With DFT-r2SCAN, we obtain for orthorhombic BaO2Pt (Pnma) a B0 of 66 GPa.
With r2SCAN+U+rVV10, we obtain for monoclinic Cu13O7 (P2/c) a B0 of 121 GPa.
Calculations on triclinic As6GaIn5Te6Zn6 (P1) with r2SCAN+rVV10 yield a B0 of 55 GPa.
Calculations on monoclinic tritin tetroxide (P21/c) with DFT-r2SCAN yield a B0 of 33 GPa.
Calculations on TaW3 (C2/m) with DFT-r2SCAN yield a B0 of 290 GPa.
With DFT-r2SCAN, we obtain for rhombohedral Al2Mo3W3 (R32) a B0 of 251 GPa.
With DFT-r2SCAN, we obtain for orthorhombic O7Ti2Zn3 (Cmc21) a B0 of 171 GPa.
With r2SCAN+rVV10, we obtain for monoclinic BeGeRb2Se2Te2 (C2/c) a B0 of 16 GPa.
With DFT-r2SCAN, we obtain for rhombohedral Ca4PoSe3 (R-3m) a B0 of 47 GPa.
Calculations on cubic Be2IrTi (Fm-3m) with DFT-r2SCAN yield a B0 of 202 GPa.
Calculations on L12 Ir3Zr (Pm-3m) with DFT-r2SCAN yield a B0 of 290 GPa.
Calculations on orthorhombic AgMo2S6Ta (Cmc21) with r2SCAN+rVV10 yield a B0 of 68 GPa.